Simulation summary

According to r2SCAN+rVV10, C5H6BrNO4S in P21/c, #14 has a carbon 2p occupation number per atom of 2.9, a carbon 2p band centre (filled states only, valence band top at zero) of -4.62 eV, a hydrogen 1s occupation number per atom of 0.7, a hydrogen 1s band centre (filled states only, valence band top at zero) of -5.17 eV, an oxygen 2p occupation number per atom of 4.6 and an oxygen 2p band centre (filled states only, valence band top at zero) of -3.11 eV.
According to r2SCAN+rVV10, GaHPo in Cm has a gallium 4s occupation number per atom of 1.2, a gallium 4s band centre (filled states only, valence band top at zero) of -6.08 eV, a gallium 4p occupation number per atom of 1.9, a gallium 4p band centre (filled states only, valence band top at zero) of -3.35 eV, a hydrogen 1s occupation number per atom of 1.0 and a hydrogen 1s band centre (filled states only, valence band top at zero) of -6.08 eV.
According to r²SCAN, Mn4Pd3Au8 in P4/mmm has a manganese 3d occupation number per atom of 5.4, a band center ε_3d − EF of occupied Mn states of -3.44 eV, a palladium 4d occupation number per atom of 9.5, a band center ε_4d − EF of occupied Pd states of -2.76 eV, a gold 5d occupation number per atom of 9.7 and a band center ε_5d − EF of occupied Au states of -4.81 eV.
At the r2SCAN+U+rVV10 level, VF4 (vanadium tetrafluoride) in C2/m, #12 shows a vanadium 3d occupation number per atom of 2.7, a vanadium 3d band centre (filled states only, valence band top at zero) of -3.47 eV, a fluorine 2p occupation number per atom of 5.5 and a fluorine 2p band centre (filled states only, valence band top at zero) of -3.60 eV.
According to r2SCAN+rVV10, the mercury indium bromide HgIn4Br4 in C2/m, #12 has a mercury 5d occupation number per atom of 9.9, a mercury 5d band centre (filled states only, valence band top at zero) of -6.36 eV, an indium 5s occupation number per atom of 1.8, an indium 5s band centre (filled states only, valence band top at zero) of -3.20 eV, an indium 5p occupation number per atom of 1.1 and a bromine 4p occupation number per atom of 5.3.
According to r²SCAN, Nb12WSn3 in Pmmm has a niobium 4d occupation number per atom of 4.3, a band center ε_4d − EF of occupied Nb states of -1.88 eV, a tungsten 5d occupation number per atom of 4.8, a band center ε_5d − EF of occupied W states of -2.05 eV, a tin 5s occupation number per atom of 1.2 and a band center ε_5s − EF of occupied Sn states of -8.41 eV.
According to r²SCAN, the Ca-Au-In compound Ca3Au9In2 in Immm, #71 has a gold 5d occupation number per atom of 9.8, a band center ε_5d − EF of occupied Au states of -4.57 eV, an indium 5s occupation number per atom of 1.5, a band center ε_5s − EF of occupied In states of -5.77 eV, an indium 5p occupation number per atom of 2.5 and a band center ε_5p − EF of occupied In states of -3.61 eV.
According to r2SCAN+U, the copper nickel tin oxide CuNiSnO4 in Imma, #74 has a copper 3d occupation number per atom of 9.2, a copper 3d band centre (filled states only, valence band top at zero) of -4.10 eV, a nickel 3d occupation number per atom of 8.2, a nickel 3d band centre (filled states only, valence band top at zero) of -2.75 eV, a tin 5s occupation number per atom of 0.7 and a tin 5s band centre (filled states only, valence band top at zero) of -7.21 eV.
According to r²SCAN, the tantalum vanadium nitride TaV2N in C2/m, #12 has a tantalum 5d occupation number per atom of 3.9, a band center ε_5d − EF of occupied Ta states of -2.48 eV, a vanadium 3d occupation number per atom of 3.8, a band center ε_3d − EF of occupied V states of -2.13 eV, a nitrogen 2p occupation number per atom of 4.1 and a band center ε_2p − EF of occupied N states of -6.32 eV.
According to r²SCAN, the lanthanum plutonium sulfide La2PuS5 in Pnma, #62 has a lanthanum 5d occupation number per atom of 1.7, a lanthanum 4f occupation number per atom of 0.2, a lanthanum 4f band centre (filled states only, valence band top at zero) of -1.99 eV, a plutonium 6d occupation number per atom of 2.4, a plutonium 5f occupation number per atom of 5.0 and a plutonium 5f band centre (filled states only, valence band top at zero) of -1.71 eV.
At the r²SCAN level, Hf6MoZn5 in Cmmm shows a hafnium 5d occupation number per atom of 3.4, a band center ε_5d − EF of occupied Hf states of -1.87 eV, a molybdenum 4d occupation number per atom of 5.6, a band center ε_4d − EF of occupied Mo states of -1.61 eV, a zinc 3d occupation number per atom of 9.9 and a band center ε_3d − EF of occupied Zn states of -7.23 eV.
According to r²SCAN, BaIr2AsP in I4mm has a barium 5p occupation number per atom of 6.0, a band center ε_5p − EF of occupied Ba states of -14.27 eV, an iridium 5d occupation number per atom of 7.9, a band center ε_5d − EF of occupied Ir states of -3.85 eV, an arsenic 4s occupation number per atom of 1.7 and a band center ε_4s − EF of occupied As states of -12.18 eV.
At the r²SCAN level, CsRbK2V2O7 in C2/m shows a cesium 5p occupation number per atom of 5.9, a cesium 5p band centre (filled states only, valence band top at zero) of -6.38 eV, a rubidium 4p occupation number per atom of 6.0, a rubidium 4p band centre (filled states only, valence band top at zero) of -8.77 eV, a potassium 3p occupation number per atom of 6.0 and a potassium 3p band centre (filled states only, valence band top at zero) of -12.01 eV.
At the r2SCAN+rVV10 level, C16H10Cl4O6Zn in P-1 shows an oxygen 2p occupation number per atom of 4.6, an oxygen 2p band centre (filled states only, valence band top at zero) of -5.06 eV, a chlorine 3p occupation number per atom of 5.0 and a chlorine 3p band centre (filled states only, valence band top at zero) of -3.38 eV.
At the r²SCAN level, the titanium tantalum boride TiTaB4 in P6/mmm, #191 shows a titanium 3d occupation number per atom of 2.9, a band center ε_3d − EF of occupied Ti states of -3.68 eV, a tantalum 5d occupation number per atom of 3.9, a band center ε_5d − EF of occupied Ta states of -4.96 eV, a boron 2p occupation number per atom of 2.5 and a band center ε_2p − EF of occupied B states of -6.22 eV.
At the r²SCAN level, the Pd-Ga compound Pd8Ga in I4/mmm, #139 shows a palladium 4d occupation number per atom of 9.3, a band center ε_4d − EF of occupied Pd states of -2.60 eV, a gallium 4s occupation number per atom of 1.1, a band center ε_4s − EF of occupied Ga states of -7.15 eV, a gallium 4p occupation number per atom of 2.0 and a band center ε_4p − EF of occupied Ga states of -3.88 eV.